Simulation summary

With rigid-ion Morse (force field), we obtain for ilmenite-type NiTiO<sub>3</sub> (+2% strain along the [0001] axis, no transverse cell relaxation) an energy relative to the unstrained structure of 3.595 meV per atom and a uniaxial stress (tension positive) of 5.477 GPa.

Calculations on Sr<sub>2</sub>PtAuGa<sub>12</sub> (I4/mmm) (ε<sub>biax</sub> = +1% in the (100) plane) with PET-OMat-S (machine-learned potential) yield an energy relative to the unstrained structure of 0.875 meV per atom and a direction-averaged in-plane stress σ<sub>ip</sub> (positive for tension) of 0.754 GPa.

With PET-OMAD-S (machine-learned potential), we obtain for Ga<sub>6</sub>AlN<sub>2</sub>As<sub>5</sub> (Cm) (-2.4% axial strain in the [010] direction) an energy relative to the unstrained structure of 3.991 meV per atom and a uniaxial stress (tension positive) of -2.928 GPa.

With PET-OMat-S (machine-learned potential), we obtain for V<sub>10</sub>Ru (C2/m) (ε<sub>biax</sub> = -2% in the (001) plane) an energy relative to the unstrained structure of 4.551 meV per atom and a direction-averaged in-plane stress σ<sub>ip</sub> (positive for tension) of -2.941 GPa.

With PET-OMat-S (machine-learned potential), we obtain for PbSn<sub>4</sub>S<sub>5</sub> (R-3m) (+2.4% axial strain in the [0001] direction) an energy relative to the unstrained structure of 1.820 meV per atom and a uniaxial stress (tension positive) of 0.998 GPa.

With r2SCAN+D3(BJ), we obtain for C<sub>5</sub>N<sub>4</sub> (R3c) ([1-100], [11-20] shear strain component = +4.5%) an energy relative to the unstrained structure of 0.896 meV per atom and a shearing stress of 0.441 GPa.

Calculations on CoPtPd<sub>2</sub>Si<sub>5</sub> (P3m1) (+3% axial strain in the [0001] direction) with HSE06 hybrid DFT (remark: doubtful) yield an energy relative to the unstrained structure of 3.723 meV per atom.

Calculations on Ag<sub>3</sub>InP<sub>2</sub>O<sub>8</sub> (C2/m) (+3% (001) biaxial strain, out-of-plane dimension fixed) with r2SCAN meta-GGA yield an energy relative to the unstrained structure of 13.46 meV per atom and a direction-averaged in-plane stress σ<sub>ip</sub> (positive for tension) of 5.852 GPa.

Calculations on V<sub>8</sub>Zn (I4/mmm) (+0.5% axial strain in the [100] direction) with DFT (PBEsol) yield an energy relative to the unstrained structure of -0.045 meV per atom and a uniaxial stress (tension positive) of 0.103 GPa.

With r2SCAN meta-GGA, we obtain for ordered ScTa<sub>0.5</sub>Nb<sub>0.5</sub>O<sub>4</sub> (Pnc2) (+2.4% (001) biaxial strain, out-of-plane dimension fixed) (remark: doubtful: two programs disagree under PBEsol) an energy relative to the unstrained structure of 18.30 meV per atom.

With MACE-MPA-0 (machine-learned potential), we obtain for Sr<sub>4</sub>Sn<sub>3</sub>O<sub>10</sub> (I4/mmm) (ε<sub>biax</sub> = +0.8% in the (100) plane) an energy relative to the unstrained structure of 1.610 meV per atom and a direction-averaged in-plane stress σ<sub>ip</sub> (positive for tension) of 2.187 GPa.

Calculations on Pd3Si4 (R-3m) (+2.4% biaxial strain in the (0001) plane) with PET-MAD-S 1.6 (machine-learned potential) yield an energy relative to the unstrained structure of 10.44 meV per atom and a direction-averaged in-plane stress σ<sub>ip</sub> (positive for tension) of 4.311 GPa.

With PET-MAD-S 1.6 (machine-learned potential), we obtain for tetragonal SrHfO3 (I4/mcm) (+0.75% uniaxial strain along [110]) an energy relative to the unstrained structure of 0.641 meV per atom and a uniaxial stress (tension positive) of 2.015 GPa.

With DFT (PBEsol), we obtain for TiNbMo<sub>14</sub> (Cmmm) (+1.5% axial strain in the [001] direction) (remark: doubtful) an energy relative to the unstrained structure of 2.994 meV per atom.

With MACE-MPA-0 (machine-learned potential), we obtain for ZrNbVN<sub>3</sub> (Imm2) (ε<sub>biax</sub> = -0.8% in the (001) plane) an energy relative to the unstrained structure of 1.584 meV per atom and a direction-averaged in-plane stress σ<sub>ip</sub> (positive for tension) of -2.974 GPa.

Calculations on Co<sub>2</sub>PdSiO<sub>4</sub> (Fmm2) (ε<sub>biax</sub> = +1.5% in the (001) plane) with MACE-MPA-0 (machine-learned potential) yield an energy relative to the unstrained structure of 1.972 meV per atom and a direction-averaged in-plane stress σ<sub>ip</sub> (positive for tension) of 1.660 GPa.

Calculations on CB<sub>4</sub>Cl<sub>6</sub>O (R3m) ([0001], [11-20] shear strain component = +1.5%) with PET-OMAD-S+D3(BJ) (machine-learned potential) yield an energy relative to the unstrained structure of 0.008 meV per atom and a shearing stress of 0.029 GPa.

With SevenNet-0 (machine-learned potential), we obtain for Hf<sub>4</sub>C<sub>2</sub>AsSe (P-6m2) (ε<sub>biax</sub> = -2.25% in the (0001) plane) an energy relative to the unstrained structure of 12.23 meV per atom and a direction-averaged in-plane stress σ<sub>ip</sub> (positive for tension) of -5.515 GPa.

Calculations on Pd<sub>2</sub>Ni<sub>3</sub>GeSi<sub>3</sub> (Amm2) ([010], [100] shear strain component = +3.6%) with PET-OMat-S (machine-learned potential) yield an energy relative to the unstrained structure of 2.651 meV per atom and a shearing stress of 1.769 GPa.

Calculations on Cr<sub>4</sub>BC (I422) (+1.6% (001) biaxial strain, out-of-plane dimension fixed) with MACE-MPA-0 (machine-learned potential) yield an energy relative to the unstrained structure of 11.53 meV per atom and a direction-averaged in-plane stress σ<sub>ip</sub> (positive for tension) of 12.35 GPa.

Calculations on Ba<sub>2</sub>Sr<sub>4</sub>N<sub>3</sub>H<sub>3</sub> (C2/m) (ε<sub>biax</sub> = +0.5% in the (010) plane) with r2SCAN meta-GGA yield an energy relative to the unstrained structure of 0.250 meV per atom and a direction-averaged in-plane stress σ<sub>ip</sub> (positive for tension) of 0.386 GPa.

Calculations on Mg<sub>5</sub>Zr<sub>4</sub> (I4/mmm) (ε<sub>biax</sub> = +2% in the (110) plane) with EAM (force field) yield an energy relative to the unstrained structure of 3.939 meV per atom and a direction-averaged in-plane stress σ<sub>ip</sub> (positive for tension) of 1.303 GPa.

Calculations on wurtzstannite Cu<sub>2</sub>ZnSnS<sub>4</sub> (ε<sub>biax</sub> = +1.2% in the (010) plane) with r2SCAN meta-GGA yield an energy relative to the unstrained structure of 2.340 meV per atom and a direction-averaged in-plane stress σ<sub>ip</sub> (positive for tension) of 1.586 GPa.

Calculations on ordered Ti<sub>0.75</sub>Hf<sub>0.25</sub>C (Cmmm) (ε<sub>biax</sub> = -2% in the (001) plane) with GFN1-xTB (tight binding) yield an energy relative to the unstrained structure of 12.08 meV per atom and a direction-averaged in-plane stress σ<sub>ip</sub> (positive for tension) of -9.671 GPa.